PBEsol+DMFT at 600 K with U = 4.1 eV and a fixed double counting, paramagnetic predicts that Ti₁₅CrAl₁₆ [P4/mmm] (u: 4.1, double counting: fixed, bands: pbesol, kelvin: 600) has a band gap of the paramagnetic state from DMFT of 0.0 eV, a m*/m_band (DMFT) of 1.47, a DMFT Sommerfeld coefficient per mole of formula units of 102.4 mJ/(mol K²), a largest screened local moment along one axis from paramagnetic DMFT of 1.75 μB and a highest DMFT-calculated instantaneous local moment along the quantization axis of 2.64 μB. r2SCAN+DMFT at 600 K with a fixed double counting, paramagnetic predicts that Co₃Rh₅ [C2/m] (double counting: fixed, bands: r2scan, kelvin: 600) has a band gap of the paramagnetic state from DMFT of 0.0 eV, a largest screened local moment along one axis from paramagnetic DMFT of 0.81 μB and a highest DMFT-calculated instantaneous local moment along the quantization axis of 1.63 μB. r2SCAN+DMFT at 600 K with a fixed double counting, paramagnetic gives Ta₂VFe₂CoSb₃ [P3m1] (double counting: fixed, bands: r2scan, kelvin: 600) a band gap of the paramagnetic state from DMFT of 0.0 eV, a largest screened local moment along one axis from paramagnetic DMFT of 1.13 μB and a highest DMFT-calculated instantaneous local moment along the quantization axis of 2.12 μB. PBEsol+DMFT at 600 K with a fixed double counting, paramagnetic gives Y2Co3Zn14 [R-3m] (double counting: fixed, kelvin: 600) a band gap of the paramagnetic state from DMFT of 0.0 eV, a m*/m_band (DMFT) of 1.30, a DMFT Sommerfeld coefficient per mole of formula units of 35.1 mJ/(mol K²), a largest screened local moment along one axis from paramagnetic DMFT of 0.30 μB and a highest DMFT-calculated instantaneous local moment along the quantization axis of 1.35 μB. r2SCAN+DMFT at 600 K with a fixed double counting, paramagnetic gives Li3Co4Ni3Ga8 [Cmmm] (double counting: fixed, bands: r2scan, kelvin: 600) a band gap of the paramagnetic state from DMFT of 0.0 eV, a largest screened local moment along one axis from paramagnetic DMFT of 0.60 μB and a highest DMFT-calculated instantaneous local moment along the quantization axis of 1.50 μB. PBEsol+DMFT at 600 K with a fixed double counting, paramagnetic gives V₄CoGa₃ [P-4m2] (double counting: fixed, bands: pbesol, kelvin: 600) a band gap of the paramagnetic state from DMFT of 0.0 eV, a m*/m_band (DMFT) of 1.47, a DMFT Sommerfeld coefficient per mole of formula units of 33.1 mJ/(mol K²), a largest screened local moment along one axis from paramagnetic DMFT of 0.38 μB and a highest DMFT-calculated instantaneous local moment along the quantization axis of 1.93 μB. r2SCAN+DMFT at 600 K with a fixed double counting, paramagnetic gives FePdSb₄ [P2₁/c] (double counting: fixed, bands: r2scan, kelvin: 600) a band gap of the paramagnetic state from DMFT of 0.0 eV, a largest screened local moment along one axis from paramagnetic DMFT of 1.39 μB and a highest DMFT-calculated instantaneous local moment along the quantization axis of 2.03 μB. r2SCAN+DMFT at 600 K with a fixed double counting, paramagnetic predicts that V4MnFe2 [Cmmm] (double counting: fixed, bands: r2scan, kelvin: 600) has a band gap of the paramagnetic state from DMFT of 0.0 eV, a largest screened local moment along one axis from paramagnetic DMFT of 0.85 μB and a highest DMFT-calculated instantaneous local moment along the quantization axis of 1.90 μB. PBEsol+DMFT at 600 K with a fixed double counting, paramagnetic gives Co₂HfIn [Fm-3m] (double counting: fixed, bands: pbesol, kelvin: 600) a band gap of the paramagnetic state from DMFT of 0.0 eV, a m*/m_band (DMFT) of 2.02, a DMFT Sommerfeld coefficient per mole of formula units of 32.2 mJ/(mol K²), a largest screened local moment along one axis from paramagnetic DMFT of 0.49 μB and a highest DMFT-calculated instantaneous local moment along the quantization axis of 1.47 μB. PBEsol+DMFT at 600 K with a fixed double counting, paramagnetic predicts that triiron silicide [Pm-3n] has a band gap of the paramagnetic state from DMFT of 0.0 eV, a m*/m_band (DMFT) of 3.31, a DMFT Sommerfeld coefficient per mole of formula units of 81.5 mJ/(mol K²), a highest DMFT-calculated instantaneous local moment along the quantization axis of 2.15 μB and a largest screened local moment along one axis from paramagnetic DMFT of 1.40 μB. In the lab, Fe3Si (Fm-3m) shows a band gap of 0 eV (metallic, no gap). r2SCAN+DMFT at 600 K with a fixed double counting, paramagnetic gives VPd4Cu3 [Im-3m] (double counting: fixed, bands: r2scan, kelvin: 600) a band gap of the paramagnetic state from DMFT of 0.0 eV, a largest screened local moment along one axis from paramagnetic DMFT of 2.10 μB and a highest DMFT-calculated instantaneous local moment along the quantization axis of 2.55 μB. r2SCAN+DMFT at 600 K, paramagnetic predicts that LiCrN2 [I-42d] (double counting: following, bands: r2scan, kelvin: 600) has a band gap of the paramagnetic state from DMFT of 0.0 eV, a m*/m_band (DMFT) of 1.50, a DMFT Sommerfeld coefficient per mole of formula units of 10.8 mJ/(mol K²), a largest screened local moment along one axis from paramagnetic DMFT of 0.48 μB and a highest DMFT-calculated instantaneous local moment along the quantization axis of 1.82 μB. PBEsol+DMFT at 600 K with a fixed double counting, paramagnetic gives Co₂Pd₃ZnAl₃ [I4mm] (double counting: fixed, bands: pbesol, kelvin: 600) a band gap of the paramagnetic state from DMFT of 0.0 eV, a m*/m_band (DMFT) of 2.40, a DMFT Sommerfeld coefficient per mole of formula units of 49.0 mJ/(mol K²), a largest screened local moment along one axis from paramagnetic DMFT of 0.83 μB and a highest DMFT-calculated instantaneous local moment along the quantization axis of 1.57 μB. r2SCAN+DMFT at 600 K with no U on the anions and a fixed double counting, paramagnetic predicts that Cs₂Ti₂NbTe₅ [P-6m2] (double counting: fixed, bands: r2scan, kelvin: 600) has a band gap of the paramagnetic state from DMFT of 0.0 eV, a largest screened local moment along one axis from paramagnetic DMFT of 0.82 μB and a highest DMFT-calculated instantaneous local moment along the quantization axis of 1.77 μB. PBEsol+DMFT at 600 K with a fixed double counting, paramagnetic predicts that full-Heusler Co₂ZrSn (double counting: fixed, bands: pbesol, kelvin: 600) has a band gap of the paramagnetic state from DMFT of 0.0 eV, a m*/m_band (DMFT) of 2.21, a DMFT Sommerfeld coefficient per mole of formula units of 28.7 mJ/(mol K²), a largest screened local moment along one axis from paramagnetic DMFT of 0.61 μB and a highest DMFT-calculated instantaneous local moment along the quantization axis of 1.47 μB. PBEsol+DMFT at 600 K with a fixed double counting, paramagnetic predicts that full-Heusler Co₂CrSi (double counting: fixed, bands: pbesol, kelvin: 600) has a band gap of the paramagnetic state from DMFT of 0.0 eV, a largest screened local moment along one axis from paramagnetic DMFT of 2.70 μB and a highest DMFT-calculated instantaneous local moment along the quantization axis of 3.12 μB. PBEsol+DMFT at 600 K with a fixed double counting, paramagnetic gives CoNi3Si8 [Pm-3m] a band gap of the paramagnetic state from DMFT of 0.0 eV, a m*/m_band (DMFT) of 1.08, a DMFT Sommerfeld coefficient per mole of formula units of 5.2 mJ/(mol K²), a highest DMFT-calculated instantaneous local moment along the quantization axis of 1.28 μB and a largest screened local moment along one axis from paramagnetic DMFT of 0.03 μB. PBEsol+DMFT at 600 K with a fixed double counting, paramagnetic predicts that TaNb4Fe4Ge4 [I4/m] (double counting: fixed, bands: pbesol, kelvin: 600) has a band gap of the paramagnetic state from DMFT of 0.0 eV, a m*/m_band (DMFT) of 2.45, a DMFT Sommerfeld coefficient per mole of formula units of 77.7 mJ/(mol K²), a largest screened local moment along one axis from paramagnetic DMFT of 1.25 μB and a highest DMFT-calculated instantaneous local moment along the quantization axis of 2.13 μB. PBEsol+DMFT at 600 K with a fixed double counting, paramagnetic predicts that Ti11CrGa6 [P-31m] has a band gap of the paramagnetic state from DMFT of 0.0 eV, a m*/m_band (DMFT) of 1.35, a DMFT Sommerfeld coefficient per mole of formula units of 78.0 mJ/(mol K²), a DMFT local moment μ_loc (instantaneous) of 2.08 μB and a long-time local moment from DMFT of 0.69 μB. PBEsol+DMFT at 600 K with a fixed double counting, paramagnetic predicts that FeAlSi [P4mm] has a band gap of the paramagnetic state from DMFT of 0.0 eV, a m*/m_band (DMFT) of 1.24, a DMFT Sommerfeld coefficient per mole of formula units of 3.5 mJ/(mol K²), a highest DMFT-calculated instantaneous local moment along the quantization axis of 1.61 μB and a largest screened local moment along one axis from paramagnetic DMFT of 0.16 μB. r2SCAN+DMFT at 600 K with a fixed double counting, paramagnetic gives Fe3PdSb4 [P63/mmc] (double counting: fixed, bands: r2scan, kelvin: 600) a band gap of the paramagnetic state from DMFT of 0.0 eV, a largest screened local moment along one axis from paramagnetic DMFT of 1.15 μB and a highest DMFT-calculated instantaneous local moment along the quantization axis of 2.02 μB. r2SCAN+DMFT at 600 K with a fixed double counting, paramagnetic gives Y₂Fe₂GaGe₂Si [Amm2] (double counting: fixed, bands: r2scan, kelvin: 600) a band gap of the paramagnetic state from DMFT of 0.0 eV, a largest screened local moment along one axis from paramagnetic DMFT of 1.13 μB and a highest DMFT-calculated instantaneous local moment along the quantization axis of 2.02 μB. PBEsol+DMFT at 600 K with a fixed double counting, paramagnetic predicts that ZnTi₂Te₄ [C2/m] has a band gap of the paramagnetic state from DMFT of 0.0 eV, a m*/m_band (DMFT) of 1.61, a DMFT Sommerfeld coefficient per mole of formula units of 31.8 mJ/(mol K²), a highest DMFT-calculated instantaneous local moment along the quantization axis of 1.69 μB and a largest screened local moment along one axis from paramagnetic DMFT of 0.58 μB. PBEsol+DMFT at 600 K with a fixed double counting, paramagnetic predicts that Ti₃Mn₃N [Fd-3m] (double counting: fixed, bands: pbesol, kelvin: 600) has a band gap of the paramagnetic state from DMFT of 0.0 eV, a m*/m_band (DMFT) of 1.44, a DMFT Sommerfeld coefficient per mole of formula units of 11.7 mJ/(mol K²), a largest screened local moment along one axis from paramagnetic DMFT of 0.53 μB and a highest DMFT-calculated instantaneous local moment along the quantization axis of 2.08 μB.